First-principles data

MnCdS₂ in R3m by GGA-PBEsol (remark: not the ground state) → total magnetic moment per atom 1.25 μ_B/atom
Li₂SOH₂ in Pm by GGA-PBEsol → energy relative to the Pmn21 ordering 23.65 meV per atom
Al₂Au₂Ni₂TaZr in P3m1 by PET-OMat-S (machine-learned potential) → ΔHf -0.45 eV atom⁻¹
HfZrI4Cl2 in C2, -2% biaxial strain in the (001) plane by optB88-vdW → volume 32.1 A^3/atom
TiSnPtS6 in R3, -1% biaxial strain in the (0001) plane by rev-vdW-DF2 → volume 20.6 A^3/atom
Sr3SnTe4 in Pmm2 by HLE17 → calculated Eg (direct) 1.381 eV
Ni₆SiGe in R3̄m, uniaxial strain ε = +1.5% along [0001] by MACE-MPA-0 (machine-learned potential) → volume 11.2 A^3/atom
MnNi5Zn6 in Immm by r²SCAN → volume 12.0 A^3/atom